First-principles data

one W atom on free-standing monolayer 1H-WS2 with a vacancy of one W and three of its S neighbours (cut from the upper face) was studied in r²SCAN+rVV10 (remark: this method missed its lab check), where its binding energy (at its deepest site, against the free atom, positive if bound) equals 9.37 eV, its energy relative to bulk W (at its deepest site) equals -1.01 eV and its energy relative to an adatom on the pristine sheet (at its deepest site) equals -7.94 eV.
Within rev-vdW-DF2, CH3CH2CHCH2(a) → CH3CHCHCH2(a) + H(a) on the Rh(211) facet (remark: this method missed its lab check) is found to have an activation barrier from the adsorbed reactant of 0.12 eV and an energy of the transition state relative to the gas-phase reactant of -1.66 eV.
Within GGA-PBEsol, an anatase cell of 16 TiO2 units in which zinc replaces 1 of the titanium atoms and 1 oxygen atom is missing (most stable configuration found, stress-free, Pm symmetry) (remark: not checked against measurements) is found to have a lowest zone-center optical phonon (47-atom cell, no LO-TO splitting) of 53 cm-1 and a highest zone-center optical phonon (47-atom cell, no LO-TO splitting) of 934 cm-1.
Within harmonic transition-state theory on RPBE//rev-vdW-DF2, CH2C(CH2)CHO(a) → CH2C(CH2)CO(a) + H(a) on the Ru(0001) facet is found to have a log10 of the forward rate constant in s⁻¹ (200 °C) of 11.1, a log10 of the forward rate constant in s⁻¹ (300 °C) of 11.5, a log10 of the forward rate constant in s⁻¹ (400 °C) of 11.8 and a log10 of the backward rate constant in s⁻¹ (300 °C, per site at unit coverages) of 8.5.
Oxygen-site carbon paired with a vacant oxygen site in monoclinic hafnium(IV) oxide (charge +1, spin 1/2, on the O site with 4 Hf at a mean 2.20 Å and the O site with 3 Hf at a mean 2.08 Å, about C1 symmetry, nucleus: C with 4 Hf at 2.12 to 2.37 Å, part of the defect and with the most spin) was studied in r²SCAN on HSE06 geometries (remark: this charge is never the stable one; in a test radical the isotropic part was over 25% off the all-electron value), where its isotropic ¹³C hyperfine coupling a equals 79.7 MHz and its axial ¹³C hyperfine coupling b (A∥ = a + 2b) equals 59.5 MHz.
an interstitial oxygen impurity at the 104° asymmetrical (2 -3 5)/(-1 0 -1) boundary in NiSi (MnP prototype) (site no. 49 of 156 in order of increasing energy from a machine-learning potential, 0.79 solutes per nm²) was studied in r²SCAN + Landauer transport (remark: this method missed its lab check on pure metals' clean boundaries; may depend on the cell's size; may not be converged), where its specific resistance added to the clean boundary's equals 0.090 fΩ m², its specific resistance equals 2.02 fΩ m², its mean electron reflection probability (incident from the (2 -3 5) grain) equals 53.1 %, its mean electron reflection probability (incident from the (-1 0 -1) grain) equals 56.6 % and its Landauer conductance per area equals 0.2709 ×10¹⁵ S/m².
Within HSE06 on r²SCAN geometries, a Ga atom (bonded to 4 O; 3.12 Å from the defect) at an O vacancy holding one H (charge +1; as H on metal; the missing O was bonded to 2 In and 1 Zn; nearest metals Zn at 2.1 Å, In at 2.1 Å, In at 2.1 Å, Ga at 3.0 Å and Zn at 3.5 Å) in a-InGaZnO4 (cooling rate 3 K/ps) (remark: such values missed their lab check; a learned potential made the glass) is found to have a quadrupole coupling C_Q of ⁷¹Ga of -21.8 MHz.
TaF5 on an a-SiO2 surface with an OH density of 4.1 nm⁻² (intact molecule, surface coverage 0.69 nm^-2) was studied in rev-vdW-DF2//r²SCAN+rVV10 (remark: the same calculation in r2SCAN+rVV10 missed its lab check; one small patch, and a learned potential made the glass; counts from the monomer, though the vapour can be largely dimers; the surface is metastable, as it has a lower form), where its adsorption energy (negative if bound) equals -1.18 eV.
Within transition-state theory on r²SCAN+rVV10, the reaction MoCl5 → MoCl4* + Cl* at a full inhibitor layer of butyl(dimethylamino)dimethylsilane (bound by SiMe2(nBu)(NMe2) → SiC8H20N* + ½ H2; 2.0 per nm²), less one molecule per cell, on bare (110) face of molybdenum (1.54 nm² periodic slab, gas held at 10 Pa) (remark: not checked against measurements; from a constrained structure, not a true saddle; with estimated vibrations) is found to have a log10 of the prefactor of the reaction from the adsorbed state in s⁻¹ (400 °C) of 13.2 and a log10 of the rate constant of the reaction from the adsorbed state in s⁻¹ (400 °C) of 11.7.
Within binary-encounter-Bethe (BEB) theory on Hartree-Fock orbitals with an ωB97M-V threshold, gaseous SbBr (name: antimony monobromide) (remark: not checked against measurements) is found to have a total electron-impact ionization cross section at 70 eV of 9.01 Å², a total electron-impact ionization cross section at 100 eV of 8.16 Å², a total electron-impact ionization cross section at 200 eV of 5.85 Å², a total electron-impact ionization cross section at 500 eV of 3.18 Å² and a total electron-impact ionization cross section at 1000 eV of 1.86 Å².
Within DD-PBE0 on HSE06 geometries, carbon-site nitrogen paired with an interstitial nitrogen atom in 4H-carborundum (4H polytype, charge +1, spin 1/2, on the quasi-cubic site of C, about Cs symmetry, nucleus: C with 4 Si at 1.85 to 1.89 Å, 2.77 Å from the atom with the most spin, mean of 2 alike) is found to have an isotropic ¹³C hyperfine coupling a of 15.5 MHz, an axial ¹³C hyperfine coupling b (A∥ = a + 2b) of 2.76 MHz and a net spin on the atom (in its Voronoi cell) of 0.025 electrons.
tetragonal (P42/nmc) ZrO2 with N on 3.12% of the anion sites and compensating vacancies on 1.56% of the O sites (clamped to the polar phase's (001) plane at +2% biaxial strain, in its own lowest orientation, Zr32O61N2 cell) was studied in GGA-PBEsol (remark: the same calculation in r2SCAN+rVV10 missed its lab check; the tetragonal cell is distorted, and is tetragonal only on average), where its mean static permittivity (at fixed strain) equals 19.6, its static permittivity normal to the film (at fixed strain, with its fourfold axis in the film's plane) equals 21.4, its lowest principal static permittivity (at fixed strain) equals 15.8, its middle principal static permittivity (at fixed strain) equals 21.0 and its highest principal static permittivity (at fixed strain) equals 21.9.
Within r²SCAN+rVV10//rev-vdW-DF2, HN(CH3)2(a) → N(CH3)2(a) + H(a) on the Ir(111) facet (remark: the same calculation in rev-vdW-DF2 missed its lab check) is found to have an activation barrier from the adsorbed reactant of 1.19 eV and an energy of the transition state relative to the gas-phase reactant of -0.62 eV.
Within r²SCAN+rVV10, a surface O atom (bonded to H and 2 Al; donating an H bond to O; 2.5 Å below the adsorbate-free surface's top heavy atom) beside intact adsorbed HfF4 on am-Al2O3 with a surface OH concentration of 7.2 per nm² (adsorbed at an areal density of 0.90/nm²) (remark: one small patch, and a learned potential made the glass; the surface is metastable, as it has a lower form; a bond of the surface opens) is found to have a bond length O-H of 1.00 Å, a shortest bond length O-Al of 1.79 Å, a longest bond length O-Al of 1.80 Å and a hydrogen-bond length from H to its acceptor (donated to O) of 1.73 Å.
The removal of one surface atom as AlH3(g) on aluminum (110) surface, bare before adsorption, with 26.7 × 10¹⁴ H atoms/cm² adsorbed (periodic surface cell, 0.90 nm² in area) was studied in r²SCAN+rVV10 (remark: not checked against measurements; a rebuilt layer, which a real surface needn't reach; an upper bound), where its removal energy (at the easiest site found, with any ligands taken from the surface) equals 2.11 eV.
Within transition-state theory on r²SCAN+rVV10, the reaction EtOH → C2H5O* + H* (by C-H scission; EtOH = ethanol) on bare (111) face of platinum (1.07 nm² periodic slab, gas held at 10 Pa) (remark: this method missed its lab check on sticking probabilities; assumes that the H is carried off; its electronic state is in doubt) is found to have a log10 of the net rate per site in s⁻¹, ignoring competing reactions (150 °C) of 4.4, a log10 of the net rate per site in s⁻¹, ignoring competing reactions (250 °C) of 3.9, a log10 of the net rate per site in s⁻¹, ignoring competing reactions (350 °C) of 3.6 and a log10 of the net rate per site in s⁻¹, ignoring competing reactions (450 °C) of 3.3.